Simulation summary

Q: What does r2SCAN on HSE06 geometries give for Mg on B's site in h-BN (space group P63/mmc) (at the measured lattice, charge +1, spin 1, about C3v symmetry, nucleus: B with 3 N at 1.44 to 1.45 Å, 3.43 Å from the atom with the most spin, mean of 3 alike) (remark: in a test radical the isotropic part was over 25% off the all-electron value)?
A: The isotropic ¹¹B hyperfine coupling constant is 0.01 MHz and the axial part b of the boron-11 hyperfine tensor (where A∥ = a + 2b) is 0.30 MHz.